Simulation summary

Compound & System & Theory & Remark & Result \\
\hline
AlF-covered Al/Rh-terminated RhAl(110) & simulation cell of 1.01 nm² in the surface plane & rev-vdW-DF2 & not checked against measurements & average E$_{ads}$ at 11.9 adsorbates/nm², negative for exothermic adsorption -2.44 eV \\
C$_{2}$H$_{4}$(ads) → CH$_{2}$CH(ads) + H(ads) on Rh(111) at a CH precoverage of 4.0 nm⁻² & simulation cell of 1.01 nm² in the surface plane & optB88-vdW//rev-vdW-DF2 & the same calculation in rev-vdW-DF2 missed its lab check on clean surfaces' barriers & activation energy from the adsorbed reactant 0.44 eV; reverse activation energy relative to the separately adsorbed products 0.43 eV; ΔE$_{TS}$ relative to the clean surface (gas-phase reference for both) 0.07 eV \\
Pd–Cs pair (neutral atoms, isolated) & lowest electronic state found, relative to the separated-atom limit & scalar-relativistic Hartree-Fock & not checked against measurements & interatomic potential energy U(r) at r = 0.8 Å 710.9 eV; interatomic potential energy U(r) at r = 0.9 Å 455.6 eV; interatomic potential energy U(r) at r = 1 Å 287.9 eV; interatomic potential energy U(r) at r = 1.1 Å 181.5 eV; interatomic potential energy U(r) at r = 1.2 Å 115.1 eV; interatomic potential energy U(r) at r = 1.3 Å 73.66 eV \\
uncovered (111) face of CoSi$_{2}$ with a terminal silicon–cobalt–silicon trilayer & Cl atom (bonded to B, and to Si of the surface; one of 3 alike) of intact adsorbed BCl3, surface concentration Γ = 0.91 nm⁻² & r2SCAN ΔSCF on r2SCAN+rVV10 geometries & its lab check passed, but had no case like this; at best metastable, as a reacted form is lower & Fermi-referenced Cl 2p3/2 XPS binding energy calibrated to a single measured peak 199.37 eV \\
amorphous phase of In-Ga-Zn-O with 2:1:2 cation stoichiometry & Ga atom (bonded to 5 O; 3.86 Å from the defect) at an O vacancy holding one H (charge +1; as H on metal; the missing O was bonded to 2 In and 2 Zn; nearest metals Zn at 1.8 Å, Zn at 1.9 Å, In at 2.2 Å, In at 2.6 Å and Ga at 3.4 Å) & DFT-r2SCAN & such values missed their lab check; a learned potential made the glass & ⁷¹Ga QCC (C_Q) 11.7 MHz; η$_{Q}$ 0.67 \\
low quartz (silica) & O$_{i}$-O$_{i}$ complex, charge -1, spin 1/2, about C1 symmetry, nucleus: Si with 5 O at 1.63 to 2.03 Å, 2.03 Å from the atom with the most spin & DFT-HSE06 & the isotropic part lacks core polarization & ²⁹Si Fermi contact term 4.67 MHz; b(²⁹Si) (A∥ = a + 2b) -0.88 MHz \\
m-hafnium oxide & Pd$_{Hf}$ center, total magnetization (μB): 2 for q = +2, 1 for q = +1 & DD-r2SCAN + one-dimensional multiphonon theory with HSE06 coupling & the host also self-traps holes; such values missed their lab check badly, and real capture can be far faster & σ$_{p}$(T = 300 K) for direct multiphonon capture of a hole at a defect of charge +1 1.1e-17 cm² \\
elementary step CHCHC* → CHC* + CH* on Si-terminated PtSi(011) (b < a < c setting) & - & harmonic transition-state theory on rev-vdW-DF2 & this method missed its lab check on barriers; the surface itself rearranges & lg(k$_{rev}$/s⁻¹) at 300 °C, site-normalised, unit coverages 1.0 \\
gaseous Ir(cod) & name: (1,5-cyclooctadiene)iridium & ωB97M-V//ωB97X-D3(BJ) & - & Ir 6s character of the excess-electron orbital in the relaxed anion 52 %; C 2p character of the excess-electron orbital in the relaxed anion 7 %; C 2s character of the excess-electron orbital in the relaxed anion 4 %; excess-electron orbital weight outside the occupied free-atom shells (relaxed anion) 35 %; r$_{rms}$ (added-electron orbital, anion at its optimized geometry) 2.6 Å \\
SiH(NMe2)3 adsorbed on amorphous InGaZnO4 with 6.9 OH per nm² & coverage 0.86 × 10¹⁴ cm⁻², molecular state & ωB97M-V//r2SCAN+rVV10 & not checked against measurements; one small patch, and a learned potential made the glass; the surface is metastable, as it has a lower form; at best metastable, as a reacted form is lower in r2SCAN+rVV10 & E$_{ads}$ (negative for stable adsorption) -1.23 eV \\
gas-phase ion-pair dissociation e⁻ + TiCl$_{2}$I → TiClI⁺ + Cl⁻ + e⁻ & - & PBE0-D3(BJ)//ωB97X-D3(BJ) & not checked against measurements & thermochemical threshold E$_{th}$(0 K) 8.81 eV \\
bare Ru(0001) & reaction Ru(EtCp)(dmpd) → C14H19Ru* + H* (by C-H scission; Ru(EtCp)(dmpd) = (2,4-dimethylpentadienyl)(ethylcyclopentadienyl)ruthenium) at a full inhibitor layer of acetylacetone (enol) (bound by Hacac → C5H7O2* + ½ H2; 2.5 per nm²), less one molecule per cell,, 1.57 nm² cell & rev-vdW-DF2//r2SCAN+rVV10 & not checked against measurements & transition-state energy relative to the separated reactants -0.20 eV; transition-state energy relative to the adsorbed state 0.68 eV; transition-state destabilization by the inhibitor (positive if raised), inhibited minus uninhibited surface at their respective best sites 0.96 eV; ΔE$_{rxn}$ (separated reactants → adsorbed products) -1.06 eV \\